| Compound | Case | Theory | Remark | Result |
|---|---|---|---|---|
| gaseous GaH(NMe3) | name: hydrido(trimethylamine)gallium | PBE0-D3(BJ)//ωB97X-D3(BJ) | not checked against measurements | vertical ionization energy 6.93 eV; adiabatic ionization energy 6.59 eV |
| gaseous BrO2 | name: bromine dioxide | ωB97M-V//ωB97X-D3(BJ) | not checked against measurements; spin-contaminated | vertical ionization energy 10.55 eV; adiabatic ionization energy 10.53 eV |
| gaseous RuF2 | name: ruthenium difluoride | PBE0-D3(BJ)//ωB97X-D3(BJ) | not checked against measurements | vertical ionization energy 10.53 eV; adiabatic ionization energy 10.31 eV; electron affinity at the fixed neutral geometry 1.76 eV; adiabatic electron affinity EA_ad 1.82 eV; anion VDE 1.95 eV |
| gaseous Bi(NMe2)2 | name: bis(dimethylamido)bismuth | r2SCAN-D4//ωB97X-D3(BJ) | not checked against measurements | vertical ionization energy 6.35 eV; adiabatic ionization energy 6.06 eV; electron affinity at the fixed neutral geometry 0.78 eV; adiabatic electron affinity EA_ad 1.19 eV; anion VDE 1.37 eV |
| gaseous SiH2(SMe2) | name: (dimethyl sulfide)dihydridosilicon | ωB97M-V//ωB97X-D3(BJ) | not checked against measurements | vertical ionization energy 7.63 eV; adiabatic ionization energy 7.03 eV; AEA to a weakly bound anionic complex of fragments 0.17 eV; negative-ion vertical detachment energy (ion made up of loosely held fragments) 1.26 eV |
| gaseous W(CO)5 | name: pentacarbonyltungsten | r2SCAN-D4//ωB97X-D3(BJ) | not checked against measurements | vertical ionization energy 8.53 eV; adiabatic ionization energy 8.53 eV; electron affinity at the fixed neutral geometry 2.07 eV; adiabatic electron affinity EA_ad 2.39 eV; anion VDE 2.43 eV |
| gaseous CoClBr | name: bromochlorocobalt | PBE0-D3(BJ)//ωB97X-D3(BJ) | not checked against measurements | vertical ionization energy 10.21 eV; adiabatic ionization energy 10.17 eV; electron affinity at the fixed neutral geometry 2.44 eV; adiabatic electron affinity EA_ad 2.48 eV; anion VDE 2.60 eV |
| gaseous AlMe(OH) | name: hydroxo(methyl)aluminium | PBE0-D3(BJ)//ωB97X-D3(BJ) | not checked against measurements | vertical ionization energy 7.52 eV; adiabatic ionization energy 6.68 eV; electron affinity at the fixed neutral geometry 0.71 eV; adiabatic electron affinity EA_ad 0.95 eV; anion VDE 1.17 eV |
| gaseous SbO2Cl | name: chlorodioxoantimony | PBE0-D3(BJ)//ωB97X-D3(BJ) | not checked against measurements | vertical ionization energy 11.30 eV; adiabatic ionization energy 10.81 eV; electron affinity at the fixed neutral geometry 2.05 eV; adiabatic electron affinity EA_ad 3.49 eV; anion VDE 4.14 eV |
| gaseous Ru(C2H4)(CO)4 | name: tetracarbonyl(ethylene)ruthenium | r2SCAN-D4//ωB97X-D3(BJ) | not checked against measurements | vertical ionization energy 8.44 eV; adiabatic ionization energy 7.65 eV; adiabatic electron affinity EA_ad 0.85 eV; anion VDE 1.92 eV |
| gaseous BiOCl | name: chlorooxobismuth | r2SCAN-D4//ωB97X-D3(BJ) | not checked against measurements | vertical ionization energy 9.90 eV; adiabatic ionization energy 9.50 eV; electron affinity at the fixed neutral geometry 1.80 eV; adiabatic electron affinity EA_ad 2.11 eV; anion VDE 2.16 eV |
| gaseous CHFI | name: fluoroiodomethyl radical | ωB97M-V//ωB97X-D3(BJ) | not checked against measurements | vertical ionization energy 8.63 eV; electron affinity at the fixed neutral geometry 0.44 eV; adiabatic electron affinity EA_ad 1.59 eV; anion VDE 2.72 eV |
| gaseous HfEt(NMe2)2 | name: bis(dimethylamido)(ethyl)hafnium | ωB97M-V//ωB97X-D3(BJ) | not checked against measurements | vertical ionization energy 5.72 eV; first adiabatic ionization energy (cation relaxes to a rearranged structure) 5.26 eV; electron affinity at the fixed neutral geometry 0.11 eV |
| gaseous InCl3(NMe3) | name: trichloro(trimethylamine)indium | B2GP-PLYP-D3(BJ)//ωB97X-D3(BJ) | not checked against measurements | vertical ionization energy 10.77 eV; adiabatic ionization potential (cation consists of loosely bound fragments) 9.01 eV; adiabatic electron affinity EA_ad 1.28 eV; anion VDE 2.48 eV |
| gaseous Ru(PH3) | name: (phosphine)ruthenium | CCSD(T)//ωB97X-D3(BJ) | not checked against measurements; a species has a lower, rearranged form | vertical ionization energy 6.49 eV; adiabatic ionization energy 6.30 eV; electron affinity at the fixed neutral geometry 0.65 eV |
| gaseous AlMe(PH3) | name: methyl(phosphine)aluminium | r2SCAN-D4//ωB97X-D3(BJ) | not checked against measurements | vertical ionization energy 6.85 eV; adiabatic ionization energy 6.36 eV |